First-principles data

Task: estimate the r²SCAN+rVV10 result for MoCl5 adsorbed on a full inhibitor layer of trichloro(propyl)silane (bound by Si(nPr)Cl3 + H* → SiC3H7Cl2* + HCl; 2.6 per nm²), less one molecule per cell, on amorphous Si3N4 with 4.3 NH2 and 4.3 NH per nm² (1.16 nm² cell) (remark: one patch of a glass that a learned potential made; the slab has a lower form).
Answer: shortest chlorine–hydrogen distance, from the molecule to the surface 2.32 Å, shortest molybdenum–nitrogen distance, from the molecule to the surface 2.30 Å, vertical distance of the precursor's Mo above the undisturbed layer's highest heavy atom -1.6 Å and net Bader charge of the adsorbed molecule -0.22 e

Q: What does r²SCAN+rVV10 give for MoOCl4 adsorbed on a full inhibitor layer of (dimethylamino)trimethylsilane (bound by SiMe3(NMe2) + H* → SiC3H9* + C2H7N; 2.7 per nm²) on amorphous Al2O3 with 7.2×10¹⁴ OH/cm² (1.11 nm² cell) (remark: one patch of a glass that a learned potential made; the slab has a lower form)?
A: The shortest chlorine–hydrogen distance, from the molecule to the surface is 2.36 Å, the vertical distance of the precursor's Mo above the undisturbed layer's highest heavy atom is 0.3 Å and the net Bader charge of the adsorbed molecule is -0.06 e.